crystal  system  theory  remark  transition level above valence band of 4H-SiC (+2/0) [eV]  transition level above valence band of 4H-SiC (+1/0) [eV]  transition level above valence band of 4H-SiC (0/-1) [eV]
O-site vacancy near the SiO$_{2}$ (nitrided)/SiC (4H, polar faces) interface  Si-face 4H-SiC(0001) with nitrided SiO$_{2}$, site bonded to 2 Si in the amorphous SiO$_{2}$, 4.6 Å from interface 1  DFT (r2SCAN)  one site in one model; one charge is only metastable; the same calculation in HSE06 missed its lab check  -0.41  -0.82  3.56